First-principles data

Calculations on a Σ9(114) GB in Cu (model 2) with r2SCAN (on a learned potential's structure, mesh ang: 45) yield an interfacial energy of the grain boundary of 0.768 J m⁻².